crystal & space group & case & functional & remark & result \\
\hline
wurtzite AlN & - & lithium atom occupying an aluminum lattice site next to a germanium atom occupying an aluminum lattice site (LiAl–GeAl), charge state -1 & DFT (r2SCAN) & - & Bader charge on a single N atom at 1.2 Å from the defect centre -2.06 e; Bader charge on a single N atom at 2.1 Å from the defect centre -2.15 e; 2-atom average of the N net atomic charge (Bader) at 2.5 Å from the defect center -2.37 e; 4-atom average of the Al net atomic charge (Bader) at 2.7 Å from the defect center 2.41 e; 2-atom average of the N net atomic charge (Bader) at 3.0 Å from the defect center -2.17 e; Bader charge on a single N atom at 3.4 Å from the defect centre -2.37 e \\
4H-SiC & - & vanadium atom occupying a silicon lattice site next to a magnesium atom occupying a silicon lattice site, 4H polytype, charge 0, spin 1/2, on the hexagonal site of Si and the quasi-cubic site of Si, about C1 symmetry, nucleus: C with 4 Si at 1.88 to 1.90 Å, 2.89 Å from the atom with the most spin & PBEsol on HSE06 geometries & - & carbon-13 contact hyperfine coupling 8.26 MHz; axial component b of the carbon-13 hyperfine tensor (A∥ = a + 2b) 8.79 MHz; spin-up minus spin-down electron count in the atom's Voronoi cell 0.079 electrons \\
a-In-Zn-O (cation ratio In:Zn = 1:5) & - & O atom (bonded to 2 In and 2 Zn; 2.97 Å from the defect) at an O vacancy holding two H (charge +2; as one H on metal and a hydroxyl; the missing O was bonded to 4 Zn; nearest metals Zn at 1.9 Å, Zn at 2.0 Å, Zn at 2.2 Å, Zn at 2.4 Å and Zn at 2.7 Å) & DFT (r2SCAN) & such values missed their lab check; a learned potential made the glass & nuclear quadrupole coupling constant C_Q of ¹⁷O 2.69 MHz; ηQ 0.56 \\
MoO2Br2 adsorbed on Mo(110) precovered with 14.3 Al per nm² & - & 1.12 nm² cell & r²SCAN+rVV10//rev-vdW-DF2 & the same calculation in rev-vdW-DF2 missed its lab check on clean surfaces; an adsorbed state may be short-lived; it may split as it lands & adsorption energy E_ads (negative = bound) -4.85 eV; change in adsorbate binding energy from the clean surface (positive = weakened, negative = strengthened) 1.19 eV \\
reaction Ti(CH3CH(CH3)O)4* → Ti(CH3CH(CH3)O)3(CH3C(CH3)O)* + H* on Si-terminated C54-TiSi2(111) precovered with 7.7 Cl per nm² & - & A = 1.82 nm² & harmonic transition-state theory on optB88-vdW//rev-vdW-DF2 & the same calculation in rev-vdW-DF2 missed its lab check on clean surfaces' barriers; the surface itself rearranges; the layer rearranges into a higher form than its reference, and a lower one may exist; may include a further rebuilding of the surface; any barrier to entering the layer is left out; may be too fast, as any rise to the separated fragments isn't counted & log₁₀ of the reaction probability per gas-surface collision at 300 °C, without blocking by the layer -10.2 \\
diamond cubic Si & - & carbon at an interstitial site next to aluminum on a lattice site (C_{i}–Al_{Si}), spin magnetic moments of 0 and 1 μB in charge states +1 and 0, respectively, metastable in charge state 0 & HISS & it has rearranged away from the named sites; the same atoms are lower as another defect; this method missed its lab check & charge-state transition level (0/+1) referenced to the VBM 0.78 eV; charge-state transition level (0/+1) under the CBM 0.64 eV \\
NH3 on Cl/Ru(0001) at an Cl precoverage of 6.9 atoms/nm² & - & A = 1.02 nm² & RPBE//rev-vdW-DF2 & the same calculation in rev-vdW-DF2 missed its lab check on clean surfaces & adsorption energy E_ads (negative = bound) -0.52 eV; change in adsorbate binding energy from the clean surface (positive = weakened, negative = strengthened) 0.12 eV \\
regular Al-O bond near the interface of Al2O3 on GaN(0001) & - & 1.1 Å into the amorphous Al2O3 from interface 2, the N face, (000-1), of GaN against Al2O3, total charge 0, reaction: among the atoms of Al-O + HF, a step that breaks Al-O and O-H and forms Al-O and O-H & HISS & one path at one site in one model; not checked against measurements & energy of the reaction-path starting point relative to the neutral site and HF at infinite separation -0.20 eV; EFS relative to neutral site + HF(g) 0.23 eV \\
monoclinic HfO2 & P21/c & Mg on Hf's site next to Ti on Hf's site, charge -1, spin 1/2, about C1 symmetry, nucleus: Ti with 7 O at 1.78 to 2.40 Å, part of the defect, 4.2 Å from the atom with the most spin & hybrid DFT (HSE06) & this charge is never the stable one & spin-up minus spin-down electron count in the atom's Voronoi cell 0.000 electrons \\
Al & Fm-3m, no. 225 & lithium on a lattice site (LiAl) & DFT (r2SCAN) & not checked against measurements & Li defect formation energy (reference: elemental bulk Li) -0.25 eV \\
bare Ge(100), with buckled dimers (p(2×2)) & - & O atom (bonded to Mo) of intact adsorbed MoOCl4, coverage 0.78 per nm² & PBEsol ΔSCF on r²SCAN+rVV10 geometries & its lab check passed, but had no case like this; at best metastable, as a reacted form is lower; less sure, as electrons probably drifted into a level that the hole pulls down & EB(O 1s) (adsorbate-free surface E_vac = 0, calibrated to one experimental line) 536.66 eV \\
ZrCp(NMe2)3 adsorbed on Si0.5Ge0.5(100), with OH on each dimer's Si and H on its Ge, on alternate sides of the row & - & coverage 0.82 per nm², reacted: ZrC11H24N3 (with H from the surface, on O) & RPBE-D3//r²SCAN+rVV10 & not checked against measurements; one random arrangement of the alloy; other products may be lower & reactive adsorption energy from the gas (negative if exothermic) -2.01 eV \\